Calculated properties

With HSE06 on r2SCAN geometries, we obtain for an O atom (bonded to 3 In; 3.58 Å from the defect) at interstitial H (charge +1; as a hydroxyl; nearest metals Ga at 2.5 Å, In at 2.6 Å, In at 2.8 Å, Zn at 2.8 Å and Ga at 2.8 Å) in a-InGaZnO4 (remark: such values missed their lab check; a learned potential made the glass) a quadrupole coupling C_Q of ¹⁷O of 5.44 MHz.
Calculations on iridium in an interstitial position (Ir_i) in alpha-quartz SiO2 (total magnetic moment 1 μB for q = +2 and 2 μB for q = +1, metastable configuration at q = +1) with DFT-r2SCAN (remark: a lower electronic state was found; such values missed their lab check) yield a relaxation energy (charge +2, from the geometry of charge +1) of 1.41 eV, a Huang Rhys factor (charge +2, from the geometry of charge +1) of 53, an effective phonon energy (charge +2, along the +2/+1 configuration coordinate) of 22 meV, a relaxation energy (charge +1, from the geometry of charge +2) of 1.90 eV, a Huang Rhys factor (charge +1, from the geometry of charge +2) of 100 and an effective phonon energy (charge +1, along the +2/+1 configuration coordinate) of 16 meV.
Calculations on MoAl3 in C2/m, #12 with r2SCAN+rVV10//rev-vdW-DF2 (remark: not checked against measurements) yield a harmonic free energy of formation at 200 °C of -0.319 eV/atom, a harmonic free energy of formation at 300 °C of -0.313 eV/atom and a harmonic free energy of formation at 400 °C of -0.307 eV/atom.
Calculations on an ordered monolayer of the thiol C12H23F3S (R-SH → RS* + ½ H2, R = 12,12,12-trifluorododecyl) on bare Cu(100) (3.94 molecules per nm², 1 per cell) with r2SCAN+rVV10 on rev-vdW-DF2 geometries (remark: not checked against measurements) yield a work function of the uncoated surface of 4.66 eV.
With r2SCAN-D4/SMD//B3LYP-D4 with no outer waters, we obtain for the aqueous conversion of [WO(OH)3(H2O)2] (distorted octahedral, doublet) to [WO(OH)3(H2O)] (trigonal bipyramidal, doublet) (mass-balanced with liquid-phase water) (remark: not checked against measurements) a standard Gibbs energy change at 25 °C of -7.8 kJ/mol.
Calculations on Hf0.5Zr0.5O2 (polar orthorhombic Pca2₁) doped with Ga on 6.25% of the cation sublattice and charge-balanced by vacancies on 1.56% of O sites (lattice-matched to the polar phase's (001) plane under +3% biaxial strain, own minimum-energy orientation, cation disorder from a single Hf15Zr15Ga2O63 SQS) with DFT (LDA) (remark: not checked against measurements) yield a calculated band gap (counting any defect levels) of 3.50 eV.
With ωB97M-V/C-PCM//B3LYP-D4, we obtain for the breaking of the Ga-As bond in a cluster model of GaAs, Ga(OH)2(H2O)-AsH2, on reaction with H3PO4 in the aqueous phase (no further explicit waters, etchant at 1 mol/L, a path on which the metal first binds the new group) (remark: this method missed its lab check; no saddle was found, so a constrained structure stands in for it; includes the metal's uptake of water; the metal may hold too few waters) a Gibbs energy of the third transition state relative to the separated reactants (Ga-As breaks, 25 °C) of -0.9 kJ/mol.
With transition-state theory with Eckart tunneling on r2SCAN-D4//ωB97X-D3(BJ), we obtain for RhCl3 + H2 → RhH2Cl3 (gas phase, oxidative addition) (remark: the same calculation in ωB97M-V missed its lab check on rates; a ground state's spin is unsure; one step's saddle wasn't found in DFT; a far lower saddle may exist; may be far slower at low pressure; another path may be far faster) a log10 of the rate constant in cm³ molecule⁻¹ s⁻¹ (100 °C, high-pressure limit) of -11.7, a log10 of the rate constant in cm³ molecule⁻¹ s⁻¹ (200 °C, high-pressure limit) of -11.7, a log10 of the rate constant in cm³ molecule⁻¹ s⁻¹ (300 °C, high-pressure limit) of -11.7 and a log10 of the rate constant in cm³ molecule⁻¹ s⁻¹ (400 °C, high-pressure limit) of -11.7.
With HSE06 on r2SCAN geometries, we obtain for a Ga atom (bonded to 5 O; 3.96 Å from the defect) at interstitial H (charge +1; as a hydroxyl; nearest metals Ga at 2.3 Å, Ga at 2.4 Å, Ga at 2.4 Å, Ga at 2.8 Å and Ga at 3.0 Å) in a-Ga2O3 (remark: such values missed their lab check; a learned potential made the glass; the sign means little, as η is near 1) a quadrupole coupling C_Q of ⁷¹Ga of 9.8 MHz.
With ωB97M-V//ωB97X-D3(BJ), we obtain for the gas-phase ion-pair formation e⁻ + TiFCl → TiF⁺ + Cl⁻ + e⁻ (remark: not checked against measurements) a thermochemical threshold energy at 0 K of 8.21 eV.
With HSE06-D3(BJ)//r2SCAN+rVV10, we obtain for the reaction O-H* + Hf(NO3)4 → O-Hf(NO3)3* + HNO3 on β-Si3N4(0001) with 6.0 OH/nm² and 6.0 NH/nm² (1.50 nm² supercell) (remark: not checked against measurements; the slab has a lower form) a reaction energy (from the separated reactants to the adsorbed products) of -0.62 eV, a reaction energy (from the separated reactants to the separated products) of -0.10 eV, a reaction energy (from the separated reactants to the separated products, with the surface annealed) of -0.23 eV and a desorption energy of the gaseous product of 0.52 eV.
Calculations on a Ga atom (neighbours O at 1.83, 1.86, 1.87 and 1.90 Å; nearest metal Ga at 2.97 Å; 4.62 Å from the defect) at an O vacancy holding one H (charge 0; as H on metal; the missing O was bonded to 3 Ga; nearest metals Ga at 1.7 Å, Ga at 1.8 Å, Ga at 2.0 Å, Ga at 3.2 Å and Ga at 3.5 Å) in amorphous Ga-Zn oxide (Ga:Zn = 5:1) with HSE06 on r2SCAN geometries (remark: not checked against measurements; a learned potential made the glass; this method's Ga and In couplings were 30 to 70% too small in two measured radicals; the isotropic part lacks core polarization; this form is never the stable one in HSE06) yield an isotropic ⁶⁹Ga hyperfine coupling of 114 MHz, a principal ⁶⁹Ga hyperfine value (smallest in size) of 110 MHz, a principal ⁶⁹Ga hyperfine value (middle in size) of 110 MHz and a principal ⁶⁹Ga hyperfine value (largest in size) of 122 MHz.
Calculations on the jump of one host Al atom into a neighboring Al vacancy in Al2Ti in Cmmm (2.88 Å jump with fractional vector 0, -0.17, 0.5, from the 2b Al site to the 4j Al site, with the a axis shorter than b) with DFT-PBEsol (remark: not checked against measurements) yield an energy barrier of 1.04 eV and an energy barrier of the reverse jump of 1.59 eV.
Calculations on Si on Hf's site next to interstitial H in monoclinic HfO2 in P21/c (charge 0, spin 1/2, about C1 symmetry, nucleus: O with 1 Si at 1.67 Å and 2 Hf at 2.13 to 2.18 Å, 1.67 Å from the atom with the most spin) with r2SCAN on HSE06 geometries (remark: this charge is never the stable one; in a test radical the isotropic part was over 25% off the all-electron value) yield an isotropic ¹⁷O hyperfine coupling a of -59.0 MHz and an axial ¹⁷O hyperfine coupling b (A∥ = a + 2b) of -13.1 MHz.
Calculations on the eighth transition state in the aqueous cleavage of the Si-N bond of Si(NH2)3-NHSi(OH)3 (a cluster model of silicon nitride) by water (helped by H3PO4) (3 further explicit waters, etchant at 1 mol/L, associative path; at this point: H transfer) with ωB97M-V/SMD//B3LYP-D4 yield a Si-N Wiberg bond order (bond to the leaving group) of 0.62, an intrinsic atomic orbital charge on the central Si of 1.75 e and an intrinsic atomic orbital charge on the leaving N of -1.10 e.
With HSE06-D3//r2SCAN+rVV10, we obtain for SiHMe3 adsorbed on bare AlN(10-10) (non-dissociative adsorption, θ = 1.08 nm⁻²) (remark: not checked against measurements; at best metastable, as a reacted form is lower in r2SCAN+rVV10) an adsorption energy (negative if bound) of -1.25 eV.
Calculations on the sulfur–vacancy pair (S_Si–Vac_Si) in diamond cubic Si (charge +1, spin 1/2, about Cs symmetry, nucleus: Si with 3 Si at 2.34 Å, with the most spin) with DFT-HSE06 (remark: the isotropic part lacks core polarization) yield an isotropic ²⁹Si hyperfine coupling a of -301 MHz and an axial ²⁹Si hyperfine coupling b (A∥ = a + 2b) of -57.1 MHz.
With HISS, we obtain for V_O + S near the interface of a-HfO2 on a-InGa3Zn2O8 (0.7 Å deep in a-InGa3Zn2O8, measured from interface 1) (remark: one site in one model; shallow levels aren't counted; includes a wider rearrangement of the stack) a stable charge with the Fermi level at the VBM of amorphous InGa3Zn2O8 of 4 e and a stable charge with the Fermi level at the CBM of amorphous InGa3Zn2O8 of 0.00 e.
Calculations on dissociative electron attachment to gas-phase GaH(NH2) forming NH2⁻ and GaH with B2GP-PLYP-D3(BJ)//ωB97X-D3(BJ) (remark: not checked against measurements) yield a thermochemical threshold energy at 0 K of 1.57 eV.
Calculations on the Σ53 (950)[001] symmetric tilt grain boundary in bcc Mo with DFT-r2SCAN (remark: not checked against measurements) yield a work of separation of 4.43 J/m².
Calculations on O-substituted zinc blende Al0.67Sc0.33N, 6.25% on anion sites, with 2.08% of cation sites vacant to compensate (zero stress, one Al31Sc16N45O3 special quasirandom structure (SQS)) with r2SCAN+rVV10 yield a mean Bader charge of Al of 2.49 e, a mean Bader charge of Sc of 1.87 e, a mean Bader charge of N of -2.27 e and a mean Bader charge of O of -1.69 e.
Calculations on the decomposition of chemisorbed or physisorbed AlCl2F to surface-bound AlClF and Cl on Al/Ir-terminated IrAl(110) with r2SCAN+rVV10//rev-vdW-DF2 (remark: this method puts whole depositions too far uphill) yield a reaction energy (each species adsorbed separately) of 0.06 eV.
Calculations on an O atom (bonded to 1 Ga and 2 Zn; 3.14 Å from the defect) at an O vacancy (charge +2; the missing O was bonded to 1 In, 1 Ga and 1 Zn; nearest metals Zn at 2.4 Å, In at 2.5 Å, Ga at 2.8 Å, Zn at 3.1 Å and Zn at 3.3 Å) in amorphous 1:3:2 indium-gallium-zinc oxide with DFT-r2SCAN (remark: such values missed their lab check; a learned potential made the glass; the sign means little, as η is near 1) yield a quadrupole coupling C_Q of ¹⁷O of -4.27 MHz and a field-gradient asymmetry η of 1.
Calculations on the transition state of the gas-phase ligand exchange Ir(EtCp)(chd) + AlH3 → IrH(chd) + AlH2(EtCp) (singlet path, step 1 of 2; chd: 1,3-cyclohexadiene) with ωB97X-D3(BJ) yield a magnitude of the imaginary frequency of 339 cm-1, a Ir-Al distance (additional bond between the two reactants) of 3.04 Å, a Ir-Al Mayer bond order (additional bond between the two reactants) of 0.16 and a total Hirshfeld charge on the first reactant's atoms of 0.27 e.
Calculations on the reaction SiHBr2* → SiBr2* + H* on Si-terminated ZrSi2(021) (axes c < a < b) with rev-vdW-DF2 (remark: this method missed its lab check) yield an activation barrier from the adsorbed reactant of 0.32 eV.
Calculations on the gas-phase dissociative ionization e⁻ + BH2(CO) → BH(CO) + H⁺ + 2 e⁻ with PBE0-D3(BJ)//ωB97X-D3(BJ) (remark: not checked against measurements) yield a thermochemical threshold energy at 0 K of 17.33 eV.
Calculations on the elementary step SiHI3* + * → SiHI2* + I* on C54-TiSi2(111) with Si termination with optB88-vdW//rev-vdW-DF2 (remark: not checked against measurements) yield a reaction energy (each species adsorbed separately) of -1.03 eV.
With RPBE on rescaled r2SCAN geometries, we obtain for a suspended (100)-oriented film, 0.77 nm in thickness, of Ir in Fm-3m, #225 (thickness: 4 atomic layers, adsorbate: F (ordered, top side only), coverage: 6.7 atoms/nm²) (remark: this method missed its lab check on elements' work functions) a work function (mean of the top and bottom faces) of 5.74 eV.
With HISS, we obtain for an O vacancy with added N near the interface of amorphous HfO2 on amorphous In2O3 (2.4 Å into the amorphous In2O3 from interface 1) (remark: one site in one model; shallow levels aren't counted; includes a wider rearrangement of the stack) a stable charge with the Fermi level at the VBM of amorphous In2O3 of 4 e and a stable charge with the Fermi level at the CBM of amorphous In2O3 of -1 e.
With ωB97M-V with measured sublimation enthalpies, we obtain for the reaction Ru(CH3)Cp(CO)2(g) + 14 H2O(g) → Ru(s) + 8 CO2(g) + 18 H2(g) (remark: this method missed its lab check) a reaction enthalpy at 298 K of 4.51 eV.
Calculations on an O atom (bonded to 1 In and 3 Zn; 2.64 Å from the defect) (the higher in coupling of 2 such) at an O vacancy holding one H (charge -1; as H on metal; the missing O was bonded to 2 In and 2 Zn; nearest metals Zn at 1.9 Å, Zn at 2.0 Å, In at 2.2 Å, In at 2.4 Å and Zn at 3.3 Å) in amorphous In-Zn oxide (In:Zn = 1:2) with LAK on r2SCAN geometries (remark: such values missed their lab check; a learned potential made the glass; it may ionize in a larger cell; metals trap two of the electrons, and in HSE06 such forms are almost never as stable as charge +1) yield a quadrupole coupling C_Q of ¹⁷O of 2.52 MHz.
Calculations on the gas-phase reaction Ni(iPr-dad)2 → Ni(iPr-dad) + iPr-dad (iPr-dad: 1,4-diisopropyl-1,4-diazabutadiene) with PBE0-D3(BJ) (remark: not checked against measurements; a ground state's spin is unsure) yield a reaction enthalpy at 298 K of 254.1 kJ/mol and a reaction entropy at 298 K and 1 bar of 229 J/(mol K).